First-principles data

| crystal | symmetry | method | excess enthalpy over a mechanical mixture of P63mc BeO and P63mc ZnO [meV/atom] |
|---|---|---|---|
| orthorhombic BeZn2O3 | Cmc2_1 | PET-OMat-S (machine-learned potential) | 24.85 |